Calculated properties

Task: estimate the r2SCAN result for rhombohedral CaMg$_4$O$_5$ in R$\bar{3}$m, #166.
Answer: net spin moment 0.00 Bohr magnetons per atom

Q: What does r2SCAN+rVV10 give for rhombohedral HfSnO$_3$ in R$\bar{3}$, #148?
A: The net spin moment is 0.00 Bohr magnetons per atom.